Calculated properties

aqueous conversion of [Mo(C2O4)(OH)2(H2O)2] (distorted octahedral, triplet, ligand bound by 2 carboxyl O) to [MoO(C2O4)(H2O)3] (octahedral, singlet, ligand bound by 2 carboxyl O), balanced by liquid water; ligand, in any protonation state: oxalate by PBE0-D3(BJ)/SMD//B3LYP-D4 with no outer waters (remark: not checked against measurements) => standard free energy change ΔG° at 25 °C 15.2 kJ/mol
aqueous conversion of [Cd(C4H4O6)(H2O)5] (capped trigonal prismatic, singlet, ligand bound by 1 alcohol OH and 1 carboxyl O, protonated at alcohol O and coordinated alcohol O) to [Cd(C4H4O6)(H2O)4] (octahedral, singlet, ligand bound by 2 carboxyl O, protonated at alcohol O ×2), balanced by liquid water; ligand, in any protonation state: L-tartrate by LC-ωPBE-D3(BJ)/SMD//B3LYP-D4 with no outer waters (remark: not checked against measurements) => standard free energy change ΔG° at 25 °C -13.7 kJ/mol
the aqueous conversion of [Y(C3H2O4)2(H2O)5]⁻ (square antiprismatic, singlet, ligand bound by 3 carboxyl O) to [Y(C3H2O4)2(H2O)4]⁻ (dodecahedral, singlet, ligand bound by 4 carboxyl O), balanced by liquid water; ligand, in any protonation state: malonate by LC-ωPBE-D3(BJ)/SMD//B3LYP-D4 with no outer waters (remark: not checked against measurements) => standard free energy change ΔG° at 25 °C -7.2 kJ/mol
the aqueous conversion of [Co(C4H5NO4)(H2O)3] (octahedral, quartet, ligand bound by 1 amine N and 2 carboxyl O) to [Co(C4H5NO4)(H2O)2] (square pyramidal, quartet, ligand bound by 1 amine N and 2 carboxyl O), balanced by liquid water; ligand, in any protonation state: L-aspartate by LC-ωPBE-D3(BJ)/SMD//B3LYP-D4 with no outer waters (remark: not checked against measurements) => standard free energy change ΔG° at 25 °C 13.3 kJ/mol
aqueous conversion of [Fe(C8H4O4)(H2O)4]⁺ (octahedral, sextet, ligand bound by 2 carboxyl O) to [Fe(C8H5O4)(OH)(H2O)4]⁺ (octahedral, sextet, ligand bound by 1 carboxyl O, protonated at carboxyl O), balanced by liquid water; ligand, in any protonation state: phthalate by ωB97M-V/SMD//B3LYP-D4 with 12 explicit outer waters and a learned potential's vibrations (remark: not checked against measurements; unsure by about 10 kJ/mol) => standard free energy change ΔG° at 25 °C 11.0 kJ/mol
aqueous conversion of [Co(C2H6NO)(H2O)4]²⁺ (octahedral, singlet, ligand bound by 1 alcohol O and 1 amine N) to [Co(C2H7NO)(OH)(H2O)3]²⁺ (octahedral, singlet, ligand bound by 1 alcohol OH and 1 amine N, protonated at coordinated alcohol O), balanced by liquid water; ligand, in any protonation state: ethanolamine by r²SCAN-D4/SMD//B3LYP-D4 with no outer waters (remark: not checked against measurements) => standard free energy change ΔG° at 25 °C 6.8 kJ/mol
aqueous conversion of [WF2(OH)3(H2O)]⁻ (octahedral, triplet) to [WF2(OH)3]⁻ (trigonal bipyramidal, triplet), balanced by liquid water by ωB97M-V/SMD//B3LYP-D4 with no outer waters (remark: not checked against measurements) => standard free energy change ΔG° at 25 °C 0.5 kJ/mol
aqueous conversion of [Bi(H3SiO4)2(H2O)3]⁺ (roughly square pyramidal, singlet, ligand bound by 2 O, protonated at O ×6) to [Bi(H3SiO4)2(H2O)2]⁺ (seesaw, singlet, ligand bound by 2 O, protonated at O ×6), balanced by liquid water; ligand, in any protonation state: silicate by PBE0-D3(BJ)/SMD//B3LYP-D4 with no outer waters (remark: not checked against measurements) => standard free energy change ΔG° at 25 °C 13.4 kJ/mol
aqueous conversion of [Pb(C3H4N2)2(H2O)4]²⁺ (distorted pentagonal pyramidal, singlet, ligand bound by 2 ring N, protonated at ring N ×2) to [Pb(C3H4N2)2(H2O)3]²⁺ (square pyramidal, singlet, ligand bound by 2 ring N, protonated at ring N ×2), balanced by liquid water; ligand, in any protonation state: pyrazole by PBE0-D3(BJ)/SMD//B3LYP-D4 with no outer waters (remark: not checked against measurements) => standard free energy change ΔG° at 25 °C -15.7 kJ/mol
aqueous conversion of [Fe(C3H4N2)2(OH)(H2O)3]²⁺ (octahedral, sextet, ligand bound by 2 ring N, protonated at ring N ×2) to [Fe(C3H4N2)2(OH)(H2O)2]²⁺ (trigonal bipyramidal, sextet, ligand bound by 2 ring N, protonated at ring N ×2), balanced by liquid water; ligand, in any protonation state: pyrazole by PBE0-D3(BJ)/SMD//B3LYP-D4 with no outer waters (remark: not checked against measurements) => standard free energy change ΔG° at 25 °C 19.6 kJ/mol
the aqueous conversion of [Sn(C3H4N2)2(H2O)3]²⁺ (roughly square pyramidal, singlet, ligand bound by 2 ring N, protonated at ring N ×2) to [Sn(C3H4N2)2(H2O)]²⁺ (trigonal pyramidal, singlet, ligand bound by 2 ring N, protonated at ring N ×2), balanced by liquid water; ligand, in any protonation state: pyrazole by r²SCAN-D4/SMD//B3LYP-D4 with no outer waters (remark: not checked against measurements) => standard free energy change ΔG° at 25 °C 4.0 kJ/mol
the aqueous conversion of [Ca(C2H7O7P2)(H2O)5]⁺ (distorted pentagonal bipyramidal, singlet, ligand bound by 2 phosphoryl O, protonated at alcohol O and phosphoryl O ×3) to [Ca(C2H7O7P2)(H2O)6]⁺ (capped trigonal prismatic, singlet, ligand bound by 1 phosphoryl O, protonated at alcohol O and phosphoryl O ×3), balanced by liquid water; ligand, in any protonation state: 1-hydroxyethane-1,1-diphosphonate by ωB97M-V/SMD//B3LYP-D4 with no outer waters (remark: not checked against measurements) => standard free energy change ΔG° at 25 °C 13.7 kJ/mol